Crystal  Symmetry  System  Functional  Remark  Result
aqueous conversion of [WO2(C2H2O3)(OH)]⁻ (distorted square pyramidal, singlet, ligand bound by 1 alcohol O and 1 carboxyl O) to [WO(C2H2O3)(OH)3]⁻ (octahedral, singlet, ligand bound by 1 alcohol O and 1 carboxyl O)  -  balanced by liquid water; ligand, in any protonation state: glycolate  PBE0-D3(BJ)/SMD//B3LYP-D4 with no outer waters  not checked against measurements  change in standard Gibbs free energy at 25 °C 26.4 kJ mol⁻¹
amorphous In-Zn-O with In:Zn = 1:2  -  metal with the most spin at an O vacancy holding one H (charge 0; with one electron trapped on metals)  HSE06 on r2SCAN geometries  not checked against measurements; a learned potential made the glass; this method's Ga and In couplings were 30 to 70% too small in two measured radicals; the isotropic part lacks core polarization; such forms are almost never the stable ones; some sites may ionize in a larger cell  ⟨A_iso(¹¹⁵In)⟩ over 6 sites where that is In 2857 MHz; ¹¹⁵In contact hyperfine constant (min over sites where that atom is In, N = 6) 1589 MHz; ¹¹⁵In isotropic hyperfine constant A_iso (highest of the 6 sites at which that atom is In) 5795 MHz; 1σ dispersion of A_iso(¹¹⁵In) among 6 sites where that is In 1528 MHz
Al(CH3)2Cl* + RuCl2(CO)3* → Al(CH3)2Cl2* + RuCl(CO)3* on RuAl(110) (Al/Ru termination)  -  -  harmonic transition-state theory on r2SCAN+rVV10//rev-vdW-DF2  the same calculation in rev-vdW-DF2 missed its lab check on barriers; a lower minimum lies just before the saddle; only an estimate, as no saddle converged; the slab's lower magnetic state isn't used; further bonds break past the saddle  log10 of the forward rate coefficient in s⁻¹ per surface site at 200 °C, for unit coverages of the reactants 13.0; log10 of the forward rate coefficient in s⁻¹ per surface site at 300 °C, for unit coverages of the reactants 13.1; log10 of the forward rate coefficient in s⁻¹ per surface site at 400 °C, for unit coverages of the reactants 13.1
zinc-blende GaAs  F-43m  O on As's site next to a vacancy of Ga, charge -2, C3v symmetry, atom: the defect's O, with 3 Ga as neighbours  DFT (r2SCAN)  the cell may be too small  single-atom spring constant k_max along the stiffest direction with all other atoms clamped 8.90 eV/Å²; on-site force constant along the intermediate principal axis (all other atoms fixed) 8.89 eV/Å²; smallest eigenvalue of the on-site force-constant matrix with all other atoms held fixed 3.91 eV/Å²